harmonic transition-state theory on RPBE//rev-vdW-DF2 gives the reaction BHCl2* → BHCl* + Cl* on Rh(111) (remark: further bonds break past the saddle) a log10 of the forward rate constant in s⁻¹ (200 °C) of 11.4, a log10 of the forward rate constant in s⁻¹ (300 °C) of 11.7, a log10 of the forward rate constant in s⁻¹ (400 °C) of 11.9, a log10 of the backward rate constant in s⁻¹ (300 °C, per site at unit coverages) of 10.4 and a log10 of the reaction probability per collision from the gas (300 °C) of -0.1.
PBEsol (partly with r2SCAN force constants) + T-matrix gives the Sn_B defect in cubic boron arsenide (charge +1) (remark: not checked against measurements; from a small supercell, whose images affect the defect strongly) a resonant phonon-scattering frequency of 2.8 THz.
RPBE on r2SCAN+rVV10 geometries predicts that a shorted capacitor of wurtzite Al0.86Sc0.14N (0001) between Cu(111) electrodes (8 cation planes thick, ordered alloy with zigzag chains of the rarer cation, fcc Cu strained to fit the film, abrupt single-domain model) (remark: the same calculation in r2SCAN+rVV10 missed its lab check; includes any change in the interface's bonding) has a change in the electron barrier on polarization switching (pointing away from the electrode minus toward it) of 0.09 eV.
r²SCAN predicts that an H atom (neighbours In at 1.69 Å (which has 3 O); nearest O at 2.50 and 2.67 Å) at an O vacancy holding one H (charge -1; as H on metal; the missing O was bonded to 2 In and 1 Zn; nearest metals Zn at 1.7 Å, In at 1.7 Å, In at 2.3 Å, Zn at 3.2 Å and In at 3.3 Å) in low-density amorphous structure of InGaZnO₄ at 5.53 grams per cubic centimetre (remark: such values missed their lab check, which had only other elements; a learned potential made the glass; metals trap two of the electrons, and in HSE06 such forms are almost never as stable as charge +1) has a quadrupole coupling C_Q of ²H of 0.069 MHz and a field-gradient asymmetry η of 0.04.
RPBE//rev-vdW-DF2 predicts that the reaction Ti(N(CH3)2)Cl2* → Ti(N(CH3)2)Cl* + Cl* on Al-terminated γ-TiAl(110) (remark: this method puts whole depositions too far uphill; may include the slab's own magnetism) has a reaction energy (each species adsorbed separately) of 0.28 eV.
r²SCAN gives the Ru_Sr defect in cubic perovskite strontium titanate a distance from the Ru atom to its nearest neighbour, O (charge +3) of 1.93 Å, a displacement of the Ru atom from the lattice site (charge +3) of 0.98 Å, a distance from the Ru atom to its nearest neighbour, O (charge +1) of 1.95 Å, a displacement of the Ru atom from the lattice site (charge +1) of 1.04 Å, a distance from the Ru atom to its nearest neighbour, O (charge 0) of 1.98 Å and a displacement of the Ru atom from the lattice site (charge 0) of 1.12 Å.
LDA on r2SCAN+rVV10 geometries predicts that a proton bound to O at the 180° domain wall on (11-20) in R3c LiNbO3 (the Y wall, charge +1, defect at (0.625, 0.875, 0.25) of the non-polar parent's rhombohedral cell, one defect per 82 Å² of wall) (remark: not checked against measurements; uncorrected for its images' field, which can attract the wall) has a barrier for the wall to step through the defect (easier direction) of 0.164 eV, a barrier for the wall to step through the defect (harder direction) of 0.191 eV, a highest overall climb for the wall to pass the defect (easier direction) of 0.506 eV and a highest overall climb for the wall to pass the defect (harder direction) of 0.534 eV.
r2SCAN+rVV10 predicts that the reaction O-H* + SiMe3(OMe) → O-SiMe3* + MeOH (first ligand exchange) on hydroxylated monoclinic HfO2(-111), with 2.3 terminal OH and 2.3 bridging OH per nm² (1.31 nm² cell) (remark: this method missed its lab check on barriers; the barrier may be largely the molecule's release from another site; the saddle covers only part of the step) has an activation barrier (from the adsorbed state) of 0.86 eV, a transition-state energy (relative to the separated reactants) of -0.51 eV, a reverse barrier (from the adsorbed products) of 0.64 eV and an overall barrier (largest rise from any state to a later one, desorption included) of 1.36 eV.
DD-RSH-CAM predicts that C on O's site in B-Nb2O5 (space group C2/c) (on the 8f site with 2 Nb neighbours at a mean 1.94 Å) (remark: this charge state isn't settled) has a distance from the C atom to its nearest neighbour, Nb (charge -2) of 1.83 Å and a displacement of the C atom from the lattice site (charge -2) of 0.35 Å.
HSE06 on r2SCAN geometries gives an O atom (neighbours Ga at 1.87 Å (which has 4 O), Ga at 1.92 Å (4 O), Zn at 2.01 Å (4 O); 2.68 Å from the defect) at an O vacancy (charge +1; the missing O was bonded to 1 In, 1 Ga and 2 Zn; nearest metals Ga at 1.8 Å, Zn at 2.2 Å, In at 2.5 Å, Zn at 2.6 Å and Zn at 3.2 Å) in amorphous InGaZnO_x (In/Ga/Zn molar ratio 1/1/4) (remark: not checked against measurements; a learned potential made the glass; this form is never the stable one in HSE06) an isotropic ¹⁷O hyperfine coupling of -128 MHz, a principal ¹⁷O hyperfine value (smallest in size) of -115 MHz, a principal ¹⁷O hyperfine value (middle in size) of -116 MHz and a principal ¹⁷O hyperfine value (largest in size) of -154 MHz.
r²SCAN predicts that Ge-doped wurtzite GaN with Ge on 18.8% of cation sites and charge-compensating vacancies on 6.25% of cation sites (stress-free, one quasi-random Ga36Ge9N48 cell) (remark: not checked against measurements) has a lattice constant a of 3.175 Å and a lattice constant c of 5.171 Å.
rev-vdW-DF2 predicts that the Si₃H₈–ScSi(010) adsorption system (scandium/silicon surface termination, Miller indices in the c < a < b setting) (remark: this method missed its lab check; some starts fell apart, so it may be short-lived) has an adsorption energy (negative if bound) of -2.28 eV and a formation energy (against SiH4(g) and H2(g)) of -2.12 eV.
optB88-vdW//rev-vdW-DF2 gives CH2OH adsorbed on Si-terminated TaSi2(10-12) (remark: the same calculation in rev-vdW-DF2 missed its lab check) a formation energy (against CH4(g), H2O(g) and H2(g)) of 0.57 eV.
HSE gives P on O's site in HfZrO4 (space group P21) (an ordered alloy, on the 2a site with 2 Zr + 1 Hf + 1 O neighbours at a mean 2.21 Å) a distance from the P atom to its nearest neighbour, O (charge +5) of 1.59 Å, a displacement of the P atom from the lattice site (charge +5) of 1.43 Å, a distance from the P atom to its nearest neighbour, O (charge +3) of 1.65 Å, a displacement of the P atom from the lattice site (charge +3) of 1.15 Å, a distance from the P atom to its nearest neighbour, O (charge +1) of 1.72 Å and a displacement of the P atom from the lattice site (charge +1) of 0.76 Å.
rev-vdW-DF2//r2SCAN+rVV10 gives the etch step *MoBr2 + *Br → MoBr3(g) (the Mo is an adatom, and takes Br from the terrace) on Mo(110) + 3.6 Br nm⁻² (terrace) (1.12 nm² cell) (remark: not checked against measurements; other bonds change too) a reaction energy (to the adsorbed products, before desorption) of 0.47 eV.
r2SCAN on r2SCAN+rVV10 geometries predicts that intact adsorbed N2H4 on pristine (001) facet of C54-type TiSi₂ (coverage 0.64 per nm²) (remark: the thin slab distorts; the surface is metastable, as it has a lower form) has a work function with the adsorbate of 3.59 eV.
RPBE on rescaled r2SCAN geometries gives a free-standing 1.77 nm thick (110) film of Ir (space group Fm-3m) (13 atomic layers, 300 K, current along [1-10]) (remark: not checked against measurements) a ballistic conductance per width (Fermi level shifted by -0.2 eV) of 34.1 G₀/nm, a ballistic conductance per width (Fermi level shifted by -0.1 eV) of 33.3 G₀/nm, a ballistic conductance per width (Fermi level shifted by +0.1 eV) of 34.7 G₀/nm and a ballistic conductance per width (Fermi level shifted by +0.2 eV) of 36.6 G₀/nm.
RPBE//rev-vdW-DF2 gives the reaction CH3NH* → CH3* + NH* on Si-terminated NiSi2(111) an activation barrier from the adsorbed reactant of 2.69 eV.
ωB97M-V//ωB97X-D3(BJ) gives the reaction MoI₂⁺(g) → MoI(g) + I⁺(g) (remark: not checked against measurements; includes a large, rough spin-orbit shift) a dissociation energy at 0 K of 4.47 eV.
r²SCAN predicts that hydrogen interstitial (H_i) in amorphous In₂O₃ (180-atom sample no. 2) (remark: a learned potential made the glass; not checked against measurements; the RPA puts such levels lower in energy) has a transition level below conduction band (+1/-1, between each charge's most stable site, counting only the hydride at -1) of -1.56 eV.
LAK on r2SCAN geometries gives a Ga atom (neighbours O at 1.83, 1.85, 1.86 and 1.94 Å; nearest metal Zn at 2.87 Å; 4.58 Å from the defect) at an O vacancy (charge +1; the missing O was bonded to 1 In, 1 Ga and 2 Zn; nearest metals Zn at 1.8 Å, Ga at 1.9 Å, In at 2.2 Å, Zn at 2.4 Å and In at 3.4 Å) in amorphous InGaZnO_x (In/Ga/Zn molar ratio 1/1/2) (remark: a learned potential made the glass; it may ionize in a larger cell; this form is never the stable one in HSE06) a net s spin on the atom (in its PAW sphere) of 0.006 electrons, a net p spin on the atom (in its PAW sphere) of 0.004 electrons and a net d spin on the atom (in its PAW sphere) of 0.000 electrons.
LAK ΔSCF on r2SCAN geometries gives an O atom (bonded to 1 Si at 1.65 Å and 3 Mo at 2.17 to 2.44 Å; 1.5 Å into the amorphous SiO2 from the electrode's outer plane) in a stack of Mo(110)/a-SiO₂/Mo(110) MIM structure with 1.8 added oxygen atoms per nm² (remark: atoms' shifts narrowly missed their lab check; one small model of the interface; the stack has a lower, rebuilt form; the shift's zero is unsure by a few tenths of an eV) a core-level O 1s binding-energy shift (relative to the mean line 3 to 5.5 Å from the metal in the amorphous SiO2) of -0.85 eV.
GGA-PBEsol gives the (426̄3) twin in hcp Ru (remark: the same calculation in r2SCAN missed its lab check) a grain boundary energy of 2.238 J/m².
TASK on r2SCAN+rVV10 geometries predicts that a shorted thin-film capacitor of wurtzite-structured AlN(0001) with N-terminated NbN(111) as top and bottom electrodes (8 cation planes thick, rock-salt NbN strained to fit the film, abrupt single-domain model) (remark: the same calculation in r2SCAN+rVV10 missed its lab check; an electrode reconstructed; includes any change in the interface's bonding) has a change in the electron barrier on polarization switching (pointing away from the electrode minus toward it) of 1.14 eV.